When initially bare Si(111), with adatoms and rest atoms (2×2), after adsorbing 15.6 F per nm² (1.53 nm² cell) is calculated with RPBE//r2SCAN+rVV10 (remark: a rebuilt layer, which a real surface needn't reach; r2SCAN+rVV10 missed its lab check on level shifts), the ΔV_vac relative to the unmodified surface, referenced to the bulk-like potential in the slab interior is 1.17 eV.
We ran r2SCAN+rVV10 on Ge(111) with a full top-site Cl termination (one Cl per top Ge atom) after adsorbing 3.2 Cl per nm² (1.25 nm^2 surface supercell) (remark: a rebuilt layer, which a real surface needn't reach; this method missed its lab check on level shifts) and found that its ΔV_vac relative to the unmodified surface, referenced to the bulk-like potential in the slab interior is 0.27 eV.
We ran r2SCAN+rVV10 on hydroxylated tetragonal SrTiO3(001) (SrO termination, reconstructed) with Sr-Sr bridging OH and lattice OH, after adsorbing 1.7 HF per nm² (1.21 nm^2 surface supercell) and found that its ΔV_vac relative to the unmodified surface, referenced to the bulk-like potential in the slab interior is 0.74 eV.
We ran r2SCAN+rVV10 on (0001)-oriented AlN with OH (θ = 0.75) and H2O (θ = 0.25) preadsorbed on separate top Al atoms, plus HCl adsorbed at an areal density of 4.0 × 10¹⁴ cm⁻² (1.00 nm^2 surface supercell) (remark: a rebuilt layer, which a real surface needn't reach; the polar slab has an unscreened field; the starting surface has a lower form) and found that its ΔV_vac relative to the unmodified surface, referenced to the bulk-like potential in the slab interior is 1.00 eV.